Computed values

[RPBE] isolated P adatom on Rh(100) (remark: not checked against measurements): E_ads (vs. isolated atom, negative = bound) = -5.835 eV
[DFT (PBEsol)] isolated Si adatom on Ag(100) (remark: not checked against measurements): E_ads (vs. isolated atom, negative = bound) = -4.449 eV
[DFT (PBEsol)] a single Zr adatom on W(100) (remark: the same calculation in r2SCAN+rVV10 missed its lab check on metal adatoms): E_ads (vs. isolated atom, negative = bound) = -7.672 eV
[RPBE] a single Co adatom on two layers of pseudomorphic Ru on Ir(111) (remark: the same calculation in r2SCAN+rVV10 missed its lab check on metal adatoms; the added element's arrangement is assumed): E_ads (vs. isolated atom, negative = bound) = -3.561 eV
[DFT (PBEsol)] lone Co adatom on the Ni-alloyed Ta(110) surface, with Ni in 25% of top-layer sites (remark: the same calculation in r2SCAN+rVV10 missed its lab check on metal adatoms; the adatom is metastable, as it's lower once it enters or rearranges the surface; the adatom is partly embedded, or the surface buckles under it; functionals disagree on its spin; the added element's arrangement is assumed): E_ads (vs. isolated atom, negative = bound) = -5.420 eV
[RPBE] lone Co adatom on the Zn-alloyed Cu(100) surface, with Zn in 25% of top-layer sites (remark: the same calculation in r2SCAN+rVV10 missed its lab check on metal adatoms; the added element's arrangement is assumed): E_ads (vs. isolated atom, negative = bound) = -2.613 eV
[DFT (PBEsol)] isolated S adatom on Au(111) (remark: not checked against measurements): E_ads (vs. isolated atom, negative = bound) = -4.199 eV